Computed values

With B3LYP-D4/C-PCM with no outer waters, we obtain for the [Sc(SO<sub>4</sub>)(H<sub>2</sub>O)<sub>5</sub>]⁺ cation in water (pentagonal bipyramidal, singlet, ligand bound by 2 sulfuryl O; ligand, in any protonation state: sulfate) a bond length from Sc to the ligand's sulfuryl O of 2.146 Å, a shortest Sc–OH2 bond length of 2.166 Å and a largest Sc–O<sub>w</sub> bond distance of 2.223 Å.